When Ba$_{3}$Ho$_{4}$O$_{9}$ (space group R32, no. 155) is calculated with DFT-r2SCAN, the electron band mass is 0.87 mₑ. When RbPuGeSe$_{4}$ (space group P$\bar{1}$, no. 2) is calculated with r²SCAN+rVV10, the Bader partial charge averaged over Rb sites is 0.83 e, the Bader partial charge averaged over Pu sites is 1.77 e, the Bader partial charge averaged over Ge sites is 1.01 e and the Bader partial charge averaged over Se sites is -0.90 e.